DFT results

When C18H26CuN4O4S2 [P-1] is calculated with r²SCAN+rVV10, the hull distance is 198 meV atom⁻¹, the cohesive energy (E_coh) is 4.57 eV per atom and the density is 1.68 g cm⁻³. We ran r2SCAN on Ca2Au2AsP [P-6m2] and found that its percentage of solar radiation absorbed by an opaque slab is 58 %, its T_vis of a 10 nm film is 23 %, its width of the energy range where the principal components of Re ε differ in sign is 0.00 eV and its mean imaginary part of the interband dielectric function from 800 to 2500 nm is 8.7. When LaPt2Si [Cmcm] is calculated with r2SCAN, the average partial charge on lanthanum by Bader partitioning is 1.67 e, the average partial charge on platinum by Bader partitioning is -1.34 e and the average partial charge on silicon by Bader partitioning is 1.01 e. When Ga2MgTe4 [No. 121] is calculated with r²SCAN+rVV10, the shortest Ga–Te bond length is 2.65 angstrom and the shortest Mg–Te bond length is 2.77 angstrom. When Ba3TeS2 [No. 71] is calculated with r²SCAN+rVV10, the shortest Ba–S bond length is 3.16 angstrom and the shortest Ba–Te bond length is 3.33 angstrom. When IrRb4SbCl12 [No. 123] is calculated with r²SCAN+rVV10, the cell volume per atom is 26.9 Å^3/atom. We ran r2SCAN on GaCu2Y2 [No. 71] and found that its electric field gradient (EFG) Vzz at yttrium nuclei is 2.21 ×10²¹ V/m², its EFG asymmetry parameter η at the Y site is 0.54, its electric field gradient (EFG) Vzz at copper nuclei is 4.48 ×10²¹ V/m², its EFG asymmetry parameter η at the Cu site is 0.17, its modulus of the copper nuclear quadrupole coupling e²Qq/h is 23.8 MHz and its max. NQR freq. (Cu) is 12.0 MHz. We ran r²SCAN+rVV10 on Cs2Ag2CdCl6 [R-3m] and found that its formation energy from the elements is -1.46 eV per atom. When Zn2Ca5Sb [No. 140] is calculated with r2SCAN, the net magnetic moment μ is 0.20 μ_B/atom. We ran r2SCAN on KHC3O2 [No. 14] and found that its formation energy from the elements is -0.83 eV per atom. We ran r2SCAN on phase A (Mg7Si2O14H6) and found that its Pugh's ratio B/G is 1.49, its speed of longitudinal sound waves is 8.18 km/s, its transverse sound velocity is 4.87 km/s, its average acoustic velocity is 5.39 km/s, its T_Debye is 778 K and its minimum lattice thermal conductivity is 2.3 W m-1 K-1. We ran r²SCAN+rVV10 on HgRbBrF2 [No. 11] and found that its n(F 2p) per atom summed over filled states is 5.8 and its centroid of the occupied F 2p PDOS (E_VBM = 0) is -1.88 eV. When SnMn4O8 [No. 12] is calculated with HSE06, the calculated minimum direct band gap is 3.04 eV and the calculated Eg^SOC is 3.04 eV. When UCdLi2S4 [No. 10] is calculated with r2SCAN, the cell volume per atom is 20.0 Å^3/atom. When ScMg3Cu4 [P4/mmm] is calculated with r2SCAN (remark: metallic, and in good metals electrons carry most of the heat), the Pugh's ratio B/G is 1.84, the speed of longitudinal sound waves is 5.30 km/s, the transverse sound velocity is 2.97 km/s, the average acoustic velocity is 3.31 km/s, the T_Debye is 394 K and the minimum lattice thermal conductivity is 1.0 W m-1 K-1. We ran r2SCAN on Rh5Mg3Si6 [No. 59] and found that its density of states at the Fermi level is 0.23 per eV per atom.